PBEsol gives polar orthorhombic (Pca21) Hf0.5Zr0.5O2 with Ti on 9.38% of the cation sites (stress-free, one quasi-random Zr15Hf14Ti3O64 cell, uniform polarization reversal with oxygen crossing the cation planes, through Pbcm) (remark: the same calculation in r2SCAN+rVV10 missed its lab check; real films switch at far lower fields) an E_c,int from the path's maximum slope, forward direction of 14.4 MV/cm and an intrinsic coercive field from the maximum slope of the switching path, backward of 14.4 MV/cm.

r2SCAN predicts that polar orthorhombic (Pca21) HfO₂ with Y on 3.12% of the cation sites and Nb on 3.12% of the cation sites (stress-free, one quasi-random Hf30YNbO64 cell, uniform polarization reversal through the tetragonal structure) (remark: the same calculation in r2SCAN+rVV10 missed its lab check; real films switch at far lower fields) has an E_c,int from the path's maximum slope, forward direction of 17.3 MV/cm and an intrinsic coercive field from the maximum slope of the switching path, backward of 16.1 MV/cm.

r²SCAN+rVV10 predicts that polar orthorhombic (Pca21) Hf0.5Zr0.5O2 with Mg on 3.12% of the cation sites and compensating vacancies on 1.56% of the O sites ((111) film at -3% biaxial strain, one quasi-random Zr16Hf15MgO63 cell, uniform polarization reversal with the polar and spacer layers swapping roles) (remark: this method missed its lab check; real films switch at far lower fields) has an E_c,int from the path's maximum slope, forward direction of 8.7 MV/cm and an intrinsic coercive field from the maximum slope of the switching path, backward of 5.9 MV/cm.

PBEsol predicts that hexagonal wurtzite AlN with a cation-site Zn fraction of 2.08% and an anion-site O fraction of 2.08% (stress-free, one quasi-random Al47ZnN47O cell, uniform polarization reversal through the layered hexagonal structure) (remark: the same calculation in r2SCAN+rVV10 missed its lab check; real films switch at far lower fields) has an E_c,int from the path's maximum slope, forward direction of 27.8 MV/cm and an intrinsic coercive field from the maximum slope of the switching path, backward of 27.8 MV/cm.